* initially bare α-quartz SiO2(0001), closed by siloxane bridges, after replacing 1.4 O per nm² by S, surface unit cell of 1.44 nm²: r²SCAN+rVV10 valence band edge of the top half of the slab, referenced to the vacuum level -7.49 eV, conduction band edge of the slab's upper half on the absolute (vacuum) scale -1.45 eV
* β-Si3N4(10-10) with a mixed termination of 4.5 NH2 nm⁻² and 4.5 NH nm⁻², etch step (*N)3Si(NH2) + HF(g) + NH3(g) → (*N)3SiF + NH3(g) + NH3(g) (HF replacing NH2, with NH3 as the proton's relay), 1.32 nm² supercell: HSE06-D3(BJ)//r²SCAN+rVV10 with a ωB97M-V cluster correction (remark: not checked against measurements; a proton is already shared or passed in the adsorbed state) energy of co-adsorption of both molecules prior to reaction (exothermic negative) -1.34 eV
* a-GaZnO (Ga:Zn = 5:1), Ga atom (bonded to 4 O at 1.83 to 1.90 Å) (the lower in coupling of 2 such), defect-free quenched configuration #3: r²SCAN with semicore states (remark: such values missed their lab check; a learned potential made the glass) C_Q (e²qQ/h) of ⁷¹Ga 13.9 MHz
* zinc-blende GeSi, Li-for-Ge substitution, μi = μi(pure element) for every species: HSE06 (remark: not checked against measurements) defect formation energy ΔHD,q (q = +1, EF = EV) 2.93 eV
* amorphous InGaZnO4 with 6.9 OH per nm², band of the Ga-O stretch of OH bonded to Ga (one mode per cell) at the reacting site before the step O-SiH2(NEt2)* + H2O → O-SiH2(OH)* + HNEt2 (earlier: SiH2(NEt2)2 binds at O-H and loses NEt2 as HNEt2), 1.2 nm² cell: r²SCAN+rVV10 (remark: one small patch, and a learned potential made the glass) mean bond distance of the stretching bonds 1.825 Å, interatomic force constant along the bond axis, from the Cartesian Hessian 16.2 eV/Å²
* OH-terminated α-Al2O3(0001) with 15.3 bridging OH nm⁻², band of the O-H stretch of OH bonded to two Al (2 modes per cell) at the reacting site after the step O-H* + O-SiMe2(NMe2)* → (O)2SiMe2* + HNMe2 (earlier: SiMe2(NMe2)2 binds at O-H and loses NMe2 as HNMe2), 1.4 nm² supercell: r²SCAN+rVV10 (remark: such values missed their lab check in r2SCAN+rVV10; the product may have lower forms) harmonic vibrational frequency (intensity-weighted average) 3859 cm-1, anharmonic vibrational frequency in the Morse approximation 3672 cm-1, harmonic wavenumber after deuteration (H → D) 2810 cm-1
* first saddle point for oxidation of the Si-Si bond of Si(SiH3)(OH)2-SiH3, a cluster model of silicon, by H2O2 in water, 1 further explicit water, etchant at 1 mol/L, multistep oxidation; at this point: Si-O forms and 2 H transfers: ωB97M-V/SMD//B3LYP-D4 Si–Si(leaving group) Wiberg bond index 0.88, net atomic charge of the silicon centre from intrinsic atomic orbitals 1.09 e, charge of the departing Si atom in the intrinsic atomic orbital basis 0.29 e, forming-bond Si–O Wiberg index 0.44
* PdSi (space group Pnma), free-standing 0.93 nm diameter [001] nanowire, 28 atoms per repeat, as Pd14Si14: r2SCAN proportion of bulk bonds up to 2.93 Å long missing from the unrelaxed as-cut structure 27 %, share of atoms with fewer nearest neighbours than in the bulk (ideal cut) 75 %
* trinickel silicide (space group Pm-3m), Re-for-Si substitution, Δμi ≤ 0 and vacancy E_f ≥ 0 as the only bounds on the rich limits, no limits from other compounds: PBEsol on r²SCAN geometries (remark: not checked against measurements) solution energy of Re under Ni-rich conditions, relative to bulk Re 0.34 eV, solution energy of Re under Si-rich conditions, relative to bulk Re 2.46 eV
* Hf(NEtMe)4 adsorbed on Si(111), with one Cl on each top Si atom, molecular adsorption, coverage 0.65 nm⁻²: RPBE-D3//r²SCAN+rVV10 (remark: not checked against measurements; the gap nearly closes, so it's sensitive to the cell and method) adsorption energy (negative if bound) -0.64 eV
* monoclinic zirconium(IV) oxide, complex of a Sc-for-Zr substitution and a Ta-for-Zr substitution, minimum-energy configuration at every charge state: HSEsol (remark: not checked against measurements) ΔV_rel (q = +1, EF = EV) -6.2 Å3, trace of the relaxation volume tensor for q = +1, EF at the CBM -5.2 Å3
* TS3 for H2O-mediated Si-O bond rupture in Si(OH)2F-OSi(OH)3, a cluster representing SiO2, in aqueous solution, 6 further explicit waters, in pure water, associative path; at this point: H transfer: ωB97M-V/SMD//B3LYP-D4 Wiberg bond order between the central Si and the leaving O 0.41, net atomic charge of the silicon centre from intrinsic atomic orbitals 1.92 e, charge of the departing O atom in the intrinsic atomic orbital basis -0.92 e
* tantalum disilicide (space group P6_222), Fe-for-Si substitution: RPBE on r²SCAN geometries (remark: not checked against measurements) dissolution energy of Fe with elemental bulk Fe and Si as reference states 1.02 eV
* Si3H8 on Ni/Si-terminated NiSi(111) + 1.9 Me-amd/nm² precoverage, 1.54 nm² cell, Me-amd: N,N'-dimethylacetamidinate: r²SCAN+rVV10//rev-vdW-DF2 (remark: the search may have missed a lower arrangement of the layer; a rough estimate, and no saddle) barrier to passage of the molecule through the surface layer, measured from the gas phase 0.37 eV
* Mo (space group Im-3m), C-F pair (interstitial C and F off-centre on a vacant Mo site), 108-site supercell, 2.51 Å apart, sharing no host neighbours, C beside 5 Mo, F beside 5 Mo: RPBE on rescaled r²SCAN geometries (remark: not checked against measurements; may include binding to the vacancy beside F; the interaction reaches far, so further shells and periodic images may matter) pair binding energy (positive when binding is favorable) 1.336 eV
* uncovered (111) face of platinum, C atom (in CH3; bonded to 3 H, and to Pt of the surface; one of 3 alike) of the adsorbed product of the step AlMe2* → AlMe* + Me* (earlier: AlMe3 monomer dissociates at its bond to Me), surface coverage 0.94 nm⁻²: RPBE ΔSCF on r²SCAN+rVV10 geometries (remark: not checked against measurements; one Me had left the Al atom beforehand, which the equation doesn't show; the program warned about the relaxation's electronic state; the product may have lower forms) ΔBE(C 1s) vs. C bonded to 3 H and Al in AlMe3(g) (adsorbate-free surface work function added) -0.94 eV
* hydroxylated (-111) face of monoclinic-phase HfO2 bearing 2.3 terminal and 2.3 bridging OH groups per square nanometer, surface Hf atom (bonded to 6 O, and to N of the adsorbate; 1.5 Å below the adsorbate-free surface's top heavy atom; one of 2 alike) beside intact adsorbed W(NtBu)2(NMe2)2, surface coverage 0.57 nm⁻²: r²SCAN ΔSCF on r²SCAN+rVV10 geometries (remark: its lab check passed, but had no case like this; its calibration, in a metal, may not carry over; at best metastable, as a reacted form is lower; less sure for a transition metal in a compound) Hf 4f7/2 core-level binding energy (CLBE, from the surface's pre-adsorption vacuum level, aligned to one measured peak) 21.27 eV
* fluorine incorporated in place of oxygen in an amorphous In-Zn-O network (In-to-Zn ratio of 1 to 2), O site originally coordinated by three Zn atoms at 1.86, 1.90 and 1.90 Å: HSE06 (relaxed in HSE06) (remark: a learned potential made the glass; not checked against measurements; one site in one model) Fermi level, counted upwards from the conduction band minimum, at which the ion takes two electrons and parts into a neutral O vacancy and a distant ion (charge +1) 0.42 eV
* the first transition state in the aqueous cleavage of the Si-O bond of Si(OH)2-O in the ring Si(OH)2O(SiH2O) (a cluster model of strained SiO2) by F⁻ with NH4⁺, 3 further explicit waters, etchant at 1 mol/L, its parts already together, associative path; at this point: Si-F forms: ωB97M-V/SMD//B3LYP-D4 Wiberg bond order between the central Si and the leaving O 0.65, net atomic charge of the silicon centre from intrinsic atomic orbitals 1.89 e, charge of the departing O atom in the intrinsic atomic orbital basis -1.05 e, forming-bond Si–F Wiberg index 0.13
* reaction Ru(EtCp)(dmpd)* → Ru(EtCp)* + dmpd* on Ru(10-15) precovered with 5.9 O per nm², 1.69 nm² cell, dmpd: 2,4-dimethylpentadienyl: harmonic transition-state theory on RPBE//rev-vdW-DF2 (remark: the layer rearranges into a higher form than its reference, and a lower one may exist; the barrier may be far too high, as the path may not begin at the reactant's lowest pose; the search may have missed a lower arrangement of the layer; may be too fast, as any rise to the separated fragments isn't counted) 200 °C forward rate constant, log10(k/s⁻¹) 4.2, 300 °C forward rate constant, log10(k/s⁻¹) 5.8, 400 °C forward rate constant, log10(k/s⁻¹) 6.9
* polar orthorhombic (Pca21) ZrO2 with Ba on 6.25% of the cation sites and compensating vacancies on 3.12% of the O sites, biaxially strained (-2%) (001) film, single Zr30Ba2O62 SQS, coherent polarization reversal, O-crossing path through Pbcm (cation planes traversed): r2SCAN (remark: the same calculation in r2SCAN+rVV10 missed its lab check; real films switch at far lower fields) intrinsic switching field from the maximum slope of the energy path, forward 16.6 MV/cm, homogeneous-switching coercive field from the path's steepest slope, backward 14.3 MV/cm
* Co on the Ti site at the (101) twin boundary in C54 TiSi2, lowest-energy site, 0.80 nm² per solute atom, axes labelled so a < b < c: r2SCAN shortest Co-Si distance from the solute 2.35 Å, shortest Co-Ti distance from the solute 3.03 Å, Bader charge of solute Co -0.26 e, atomic volume of the Co solute (Voronoi) 13.3 Å3
* AlSb (space group F-43m), recoiling Al atom, bonded to 4 Sb, 144-atom cell at 0 K, kicked along [-1 1 0.2], 43° from pointing at a bonded neighbour, on a line that passes 0.6 Å from the Al atom 4.3 Å ahead, one trajectory after a recoil of 9.95 eV: r2SCAN (remark: not checked against measurements) maximum potential energy along the trajectory relative to the perfect crystal 8.30 eV
* 4H-SiC (P63mc) with Pb on 2.78% of the Si sites (1.3×10²¹ cm⁻³), periodic array of neutral dopants, site beside 4 C (hexagonal), at the undoped r2SCAN lattice, site symmetry 3m, no spin-orbit coupling: LAK on r²SCAN geometries (remark: not checked against measurements; another form is close in energy, and other methods may prefer it) doping-induced energy shift of the bottom level of the split CB edge manifold 0.008 eV, unfolded spectral weight of the lowest component of the split conduction band minimum 82 %, conduction band edge shift ΔEc on doping (second-lowest split level) 0.217 eV, Bloch spectral weight of the next-to-lowest level of the split CB edge 15 %
* isolated neutral Os–Hg diatomic system, spin-polarized (unrestricted), lowest state found: scalar-relativistic r²SCAN twice the total spin projection (2S_z) at 1.2 Å 2, twice the total spin projection (2S_z) at 1.3 Å 2, twice the total spin projection (2S_z) at 1.4 Å 2, twice the total spin projection (2S_z) at 1.5 Å 2, twice the total spin projection (2S_z) at 1.6 Å 2, twice the total spin projection (2S_z) at 1.8 Å 2
* surface reaction CCHCHCC_ads → CCHCHC_ads + C_ads over Rh(100): harmonic transition-state theory on RPBE//rev-vdW-DF2 200 °C forward rate constant, log10(k/s⁻¹) 2.1, 300 °C forward rate constant, log10(k/s⁻¹) 3.9, 400 °C forward rate constant, log10(k/s⁻¹) 5.1, log10 of the backward rate constant in site⁻¹ s⁻¹ at 300 °C and unit coverages -3.5
* F⁻ attack on a TaO(OH)2-OTaO(OH)2 cluster representing Ta2O5 with Ta–O bond rupture in aqueous medium, plus 4 explicit H2O, etchant conc. 1 M, route beginning with attachment of the incoming group to the metal: LC-ωPBE-D3(BJ)/SMD//B3LYP-D4 (remark: this method missed its lab check; includes the metal's uptake of water; the metal may hold too few waters; forms with a further bridge, which can be much lower, were left out) ΔG(separated reactants → product complex) at 25 °C -102.0 kJ mol⁻¹
* transformation of HF plus Sn(OH)(OSnOH) into SnF(OH) plus Sn(OH)2 under aqueous conditions, 1 M in pure H2O, no dissociation, no explicit solvent waters: ωB97M-V/SMD//B3LYP-D4 (remark: checked against only a few measurements; the continuum hydrates HF too weakly) ΔG of reaction (25 °C) -56.8 kJ mol⁻¹, electronic energy of reaction -45.4 kJ mol⁻¹
* gaseous Hf(NMe2)(OH)2, name: (dimethylamido)dihydroxohafnium: G0W0@ωB97X-D3(BJ)//ωB97X-D3(BJ) (remark: not checked against measurements) ionization energy of occupied level 1, counted from the highest, degenerate levels grouped 6.1 eV, ionization energy of occupied level 2, counted from the highest, degenerate levels grouped 8.4 eV, ionization energy of occupied level 3, counted from the highest, degenerate levels grouped 10.9 eV, ionization energy of occupied level 4, counted from the highest, degenerate levels grouped 11.6 eV, ionization energy of occupied level 5, counted from the highest, degenerate levels grouped 11.9 eV, ionization energy of occupied level 6, counted from the highest, degenerate levels grouped 12.1 eV
* 4-layer GaS in the AbbA-BccB-AbbA-BaaB stacking order, registry given bottom first, anions in caps: LDA (remark: not checked against measurements) in-plane lattice parameter a constrained to the monolayer value 3.532 Å, electrostatic potential step Δφ across the slab (vacuum above minus below) 0.0 mV, out-of-plane 2D polarisation (positive upwards) 0.000 pC/m
* an extra Hf atom in amorphous NbN, relaxed from the largest voids, mean over sites: r2SCAN (remark: not checked against measurements; a learned potential made the glass) heat of solution relative to bulk Hf -1.63 eV
* TiN(100) (clean surface), surface Ti atom (bonded to 5 N, and to N of the adsorbate; level with the adsorbate-free surface's top heavy atom; one of 3 alike) beside intact adsorbed Hf(NEtMe)4, surface coverage 0.56 nm⁻²: RPBE ΔSCF on r²SCAN+rVV10 geometries (remark: its lab check passed, but had no case like this; its calibration, in a metal, may not carry over) Ti 2p3/2 binding energy (referenced to the Fermi level, calibrated to one measured line) 454.88 eV